First-principles data

Li2 Nb1 O6 V1 (space group Amm2, no. 38)
functional: DFT-PBEsol
theoretical bandgap energy: 2.22 eV

ordered Ge0.5Si0.5O2 (space group P21/c, no. 14), uniaxial [100] strain of +1%
functional: mBJ
theoretical bandgap energy: 4.47 eV